Crystal & Symmetry & Case & Method & Remark & Result \\
\hline
gaseous GaMe2(OEt)⁻ & - & doublet, anion of: ethoxodimethylgallium & ωB97X-D3(BJ) & the ion is at best metastable & max Hirshfeld ρ$_{spin}$ on one CH₃ ligand 0.11; ethoxy group spin population (Hirshfeld) 0.08 \\
gas-phase dissociative ionization e⁻ + W(C2Me2)(CO)4 → W(C2Me2)(CO)3 + CO⁺ + 2 e⁻ & - & C2Me2: 2-butyne & B2GP-PLYP-D3(BJ)//ωB97X-D3(BJ) & not checked against measurements & thermochemical threshold at 0 K 16.01 eV \\
CHCHCHCH adsorbed on Si-terminated tetragonal MoSi2(112) & - & - & RPBE//rev-vdW-DF2 & the same calculation in rev-vdW-DF2 missed its lab check & formation energy referenced to gas-phase CH$_{4}$ and H$_{2}$ 5.36 eV \\
(Al, Cl) co-doped rutile TiO$_{2}$ with 1 Al replacing Ti and 1 Cl replacing O in 8 formula units & - & lowest in energy of the arrangements tried, relaxed to σ$_{ij}$ = 0, Cm space group & r2SCAN+rVV10 & not checked against measurements & normalised weight w_O at the valence band edge 0.92; normalised weight w_Cl at the valence band edge 0.07; Ti character of the CBM 0.91; O character of the CBM 0.08 \\
Al(CH3CH(CH2)CH3)Cl2 adsorbed on Al/Rh-terminated RhAl(110) & - & - & detailed balance with unit sticking on optB88-vdW//rev-vdW-DF2 & the same calculation in rev-vdW-DF2 missed its lab check on binding energies & log10(k$_{des}$/s⁻¹) at 200 °C -3.7; log10(k$_{des}$/s⁻¹) at 300 °C 0.1; log10(k$_{des}$/s⁻¹) at 400 °C 2.7 \\
NiAs-type nickel bismuthide & - & r2SCAN-optimized geometry & r2SCAN + SOC & - & Sharvin conductance per unit area through the (0001) plane 0.709 ×10¹⁵ S/m²; Sharvin conductance per unit area through the (10$\bar{1}$0) plane 0.773 ×10¹⁵ S/m²; Sharvin conductance per unit area through the (11$\bar{2}$0) plane 0.790 ×10¹⁵ S/m²; Sharvin conductance per unit area through the (10$\bar{1}$1) plane 0.748 ×10¹⁵ S/m² \\
gas-phase dissociation InMe3(C2H4) → InMe2(C2H4) + CH3 & - & - & ωB97M-V//ωB97X-D3(BJ) & not checked against measurements & 0 K bond dissociation energy 2.73 eV \\
alpha-quartz silica & P3$_{2}$21, No. 154 & Au on the Si site, M$_{tot}$ = 0 μ_B at q = -1, M$_{tot}$ = 1 μ_B at q = -2 & DD-r2SCAN & - & mass-weighted displacement ΔQ between charge states -1 and -2 17.47 amu^½ Å; maximum atomic displacement between charge states -1 and -2 1.36 Å \\
gas-phase reaction Si(NMe2)3(OSiMe3) → Si(NMe2)3 + OSiMe3 & - & - & ωB97M-V//PBE0-D3(BJ) & not checked against measurements & reaction enthalpy for bond cleavage at 298 K 594.3 kJ/mol; reaction free energy at 298 K and 1 bar 531 kJ/mol; reaction free energy at 500 K and 1 bar 486 kJ/mol; reaction free energy at 700 K and 1 bar 441 kJ/mol \\
gaseous SO2H2 & - & name: dihydridodioxosulfur & ωB97M-V without VV10//ωB97X-D3(BJ) & - & μ$_{tot}$ 3.33 D \\
gaseous PH2(SiH3) & - & name: (silyl)phosphine & ωB97X-D3(BJ) & - & zero-point energy correction 1.164 eV; harmonic frequency of the softest vibrational mode 176 cm^-1; largest harmonic wavenumber 2453 cm^-1 \\
gas-phase DI channel e⁻ + MoI$_{3}$ → 2e⁻ + MoI$_{2}$⁺ + I & - & - & ωB97M-V//ωB97X-D3(BJ) & not checked against measurements; includes a large, rough spin-orbit shift & thermochemical threshold at 0 K 10.71 eV \\